{"compound": "C2H4 adsorbed on the ZrAl3(110) surface, D0₂₃ structure, Al-terminated", "method": "optB88-vdW//rev-vdW-DF2", "remark": "the same calculation in rev-vdW-DF2 missed its lab check on binding energies", "harmonic free energy of adsorption at 10 Pa (200 °C) [eV]": 0.13, "harmonic free energy of adsorption at 10 Pa (300 °C) [eV]": 0.38, "harmonic free energy of adsorption at 10 Pa (400 °C) [eV]": 0.62}
{"compound": "AlH2(CH3)(ads) on NiAl(100) with Al termination", "method": "optB88-vdW//rev-vdW-DF2", "remark": "the same calculation in rev-vdW-DF2 missed its lab check on binding energies", "harmonic free energy of adsorption at 10 Pa (200 °C) [eV]": -1.44, "harmonic free energy of adsorption at 10 Pa (300 °C) [eV]": -1.19, "harmonic free energy of adsorption at 10 Pa (400 °C) [eV]": -0.93}
{"compound": "AlHI2 adsorbate on Al/Cu-terminated η2-CuAl(001) slab (axes b < c < a)", "method": "optB88-vdW//rev-vdW-DF2", "remark": "the same calculation in rev-vdW-DF2 missed its lab check on binding energies", "harmonic free energy of adsorption at 10 Pa (200 °C) [eV]": -0.99, "harmonic free energy of adsorption at 10 Pa (300 °C) [eV]": -0.71, "harmonic free energy of adsorption at 10 Pa (400 °C) [eV]": -0.44}
{"compound": "Pt(CH3)2(cod) adsorbed on Pt(111)", "system": "cod: 1,5-cyclooctadiene", "method": "optB88-vdW//rev-vdW-DF2", "remark": "the same calculation in rev-vdW-DF2 missed its lab check on binding energies", "harmonic free energy of adsorption at 10 Pa (200 °C) [eV]": -0.73, "harmonic free energy of adsorption at 10 Pa (300 °C) [eV]": -0.43, "harmonic free energy of adsorption at 10 Pa (400 °C) [eV]": -0.13}